Simulation summary

formula  space group  system  method  remark  result
Si3GeC2  Cc  -  PET-OMat-S (machine-learned potential)  -  formation enthalpy 0.1 eV/atom
TiGeSi  Fdd2  -  PET-OMat-S (machine-learned potential)  -  cell volume per atom 15 Å³/atom
TiSn2S3Se3  -  nanosheet  rev-vdW-DF2  -  formation enthalpy -0.5 eV/atom
SnGe11  P3m1  P_Ge center (site 10 of 11), 1-in-44 replacement  GGA-PBE  doubtful  energy of substitution 0.2 eV